Within DFT-r2SCAN, Sr2La10Ga10HfSiO36 in P3 is found to have a misfit strain for the best symmetry-preserving match to GaN(0001) of 0.1 %, a MCIA on GaN(0001) (mismatch ≤ 2%) of 26 Å², a lattice mismatch strain with GaN(0001) for the best simple match that retains symmetry of 0.1 % and a misfit strain for the best simple lattice match to GaN(0001) of 0.1 %.